When the reaction Ru(EtCp)2 → Ru(EtCp)* + EtCp* (Ru(EtCp)2 = bis(ethylcyclopentadienyl)ruthenium) on a-Al2O3 (F coverage: 7.2 nm⁻²) (1.11 nm² cell, gas at 10 Pa) is calculated with transition-state theory on ωB97M-V//r²SCAN+rVV10 (remark: r2SCAN+rVV10 missed its lab check on sticking probabilities; an unconfirmed saddle; crowded by its periodic images; one patch of a glass that a learned potential made; the product can fall back, so it assumes a further step that takes 1 s; the saddle may be that of another motion; the slab has a lower form; with estimated vibrations), the log10 of the net rate per site in s⁻¹, ignoring competing reactions (150 °C) is -36.7, the log10 of the net rate per site in s⁻¹, ignoring competing reactions (250 °C) is -31.6, the log10 of the net rate per site in s⁻¹, ignoring competing reactions (350 °C) is -28.8 and the log10 of the net rate per site in s⁻¹, ignoring competing reactions (450 °C) is -26.7. We ran transition-state theory on rev-vdW-DF2//r²SCAN+rVV10 on H2O adsorbed on a full inhibitor layer of butyltrihydroxysilane (bound by Si(nBu)(OH)3 → SiC4H11O3* + ½ H2; 5.4 per nm²) on bare W(110) (1.48 nm² cell) (remark: r2SCAN+rVV10 missed its lab check on layers' densities and losses; includes a rearrangement of the surface) and found that its Arrhenius activation energy of molecular desorption (250 °C) is 0.59 eV, its log10 of the rate constant of molecular desorption in s⁻¹ (150 °C) is 9.9, its log10 of the rate constant of molecular desorption in s⁻¹ (250 °C) is 11.2, its log10 of the rate constant of molecular desorption in s⁻¹ (350 °C) is 12.1 and its log10 of the rate constant of molecular desorption in s⁻¹ (450 °C) is 12.8. When MoCl5 adsorbed on a full inhibitor layer of CF3C2H4SH (bound by CF3C2H4SH → C3H4SF3* + ½ H2; 5.6 per nm²) on clean (100) surface of TiN (1.78 nm² cell) is calculated with optB88-vdW//r²SCAN+rVV10 (remark: not checked against measurements), the molecular adsorption energy (negative if bound) is -0.46 eV. When the reaction SiH2(NEt2)2 → SiH(NEt2)2* + H* (SiH2(NEt2)2 = bis(diethylamino)silane) at a full inhibitor layer of butanethiol (bound by BuSH → C4H9S* + ½ H2; 6.1 per nm²) on bare copper(111) (1.48 nm² cell, gas at 10 Pa) is calculated with transition-state theory on rev-vdW-DF2//r²SCAN+rVV10 (remark: not checked against measurements; a surface atom is drawn up, over an unknown barrier; from a constrained structure, not a true saddle; its electronic state is in doubt; the final products' energy is unknown; with estimated vibrations), the log10 of the net rate per site in s⁻¹, ignoring competing reactions (150 °C) is -39.7, the log10 of the net rate per site in s⁻¹, ignoring competing reactions (250 °C) is -32.7 and the log10 of the net rate per site in s⁻¹, ignoring competing reactions (350 °C) is -27.8. When the reaction N-H* + HfCl4 → N-HfCl3* + HCl at a full inhibitor layer of butanethiol (bound by BuSH + NH2* → C4H9S* + NH3; 3.8 per nm²), less one molecule per cell, on aminated monoclinic HfO2(001), with 3.8 bridging NH2 and 3.8 bridging OH per nm² (1.06 nm² cell, gas at 10 Pa) is calculated with transition-state theory on rev-vdW-DF2//r²SCAN+rVV10 (remark: not checked against measurements; an unconfirmed saddle; the slab has a lower form; with estimated vibrations), the log10 of the rate constant of the reaction from the adsorbed state in s⁻¹ (250 °C) is -7.1. We ran optB88-vdW//r²SCAN+rVV10 on the reaction [C8H20NSi]* + Ru(EtCp)2 → EtCp* + [C8H20NSi]Ru(EtCp)* (Ru(EtCp)2 = bis(ethylcyclopentadienyl)ruthenium) at a full inhibitor layer of (tert-butyl)(dimethylamino)dimethylsilane (bound by SiMe2(tBu)(NMe2) → SiC8H20N* + ½ H2; 1.9 per nm²) on bare ruthenium(0001) (1.57 nm² cell) (remark: not checked against measurements; from a constrained structure, not a true saddle) and found that its transition-state energy (relative to the separated reactants) is 4.85 eV and its activation barrier (from the adsorbed state) is 5.90 eV. When tricarbonyl(trimethylenemethane)ruthenium adsorbed on α-cristobalite SiO2(101) with 4.9 NH2 per nm² (1.63 nm² cell, gas at 10 Pa) is calculated with transition-state theory on optB88-vdW//r²SCAN+rVV10 (remark: not checked against measurements; the slab has a lower form; the surface is metastable, as it has a lower form), the log10 of the equilibrium fractional coverage by the intact molecule, ignoring reactions (250 °C) is -7.2. We ran r²SCAN+rVV10 on the reaction O-H* + Ru(tmm)(CO)3 → O-Ru(CO)3(tmm·H)* (Ru(tmm)(CO)3 = tricarbonyl(trimethylenemethane)ruthenium) at a full inhibitor layer of ethanol (bound by EtOH + OH* → C2H5O* + H2O; 3.4 per nm²), less one molecule per cell, on amorphous MoO3 surface bearing 4.1 OH groups per square nanometer, a model of the native oxide on Mo metal (1.46 nm² cell) (remark: not checked against measurements; one patch of a glass that a learned potential made) and found that its reaction energy (from the separated reactants to the adsorbed products) is -1.23 eV. When the reaction Ru(tmm)(CO)3 → Ru(tmm)(CO)2* + CO (Ru(tmm)(CO)3 = tricarbonyl(trimethylenemethane)ruthenium) at a full inhibitor layer of butylphosphonic acid (bound by BuPO3H2 → PC4H10O3* + H*; 2.8 per nm²) on (0001) surface of wurtzite CoO bearing 5.7 bridging OH groups per square nanometre, representing cobalt native oxide (1.40 nm² cell) is calculated with HSE06-D3(BJ)//r²SCAN+rVV10 (remark: not checked against measurements; a product has no bond to the surface, and might desorb), the reaction energy (from the separated reactants to the adsorbed products) is 1.54 eV and the reaction energy (from the separated reactants to the separated products) is 1.77 eV. When tricarbonyl(trimethylenemethane)ruthenium adsorbed on a full inhibitor layer of 1,2-ethanedithiol (bound by ethanedithiol + NH2* → C2H5S2* + NH3; 3.4 per nm²) on amorphous Si3N4 surface with 4.3 NH2 nm⁻² and 4.3 NH nm⁻² (1.16 nm² cell, gas at 10 Pa) is calculated with transition-state theory on ωB97M-V//r²SCAN+rVV10 (remark: not checked against measurements; one patch of a glass that a learned potential made; the reference layer relaxed to a lower form; the slab has a lower form; with estimated vibrations), the log10 of the equilibrium fractional coverage by the intact molecule, ignoring reactions (250 °C) is -8.6. When the reaction [C2H3O2]* + MoCl5 → Cl* + [C2H3O2]MoCl4 at a full inhibitor layer of acetic acid (bound by AcOH + OH* → C2H3O2* + H2O; 3.4 per nm²) on amorphous WO3 slab with a surface OH density of 4.1 per nm², modeling the native oxide on tungsten (1.46 nm² cell, gas at 10 Pa) is calculated with transition-state theory on optB88-vdW//r²SCAN+rVV10 (remark: not checked against measurements; from a constrained structure, not a true saddle; one patch of a glass that a learned potential made; with estimated vibrations), the log10 of the rate constant of the reaction from the adsorbed state in s⁻¹ (400 °C) is -1.0. We ran r²SCAN+rVV10 on the reaction Ru(tmm)(CO)3 → Ru(tmm)(CO)2* + CO (Ru(tmm)(CO)3 = tricarbonyl(trimethylenemethane)ruthenium) at a full inhibitor layer of acetylacetone (enol) (bound by Hacac + OH* → C5H7O2* + H2O; 2.5 per nm²) on disordered RuO2 layer on Ru(0001), with 3.8 OH per nm² (a model of ruthenium's native oxide) (1.57 nm² cell) (remark: not checked against measurements; from a constrained structure, not a true saddle; its electronic state is in doubt; one patch of a glass that a learned potential made; the constraint may raise the top; the true top may be higher) and found that its transition-state energy (relative to the separated reactants) is 0.47 eV, its activation barrier (from the adsorbed state) is 1.46 eV and its shift of the transition-state energy by the inhibitor (inhibited less uninhibited surface, each at its best site) is 0.15 eV.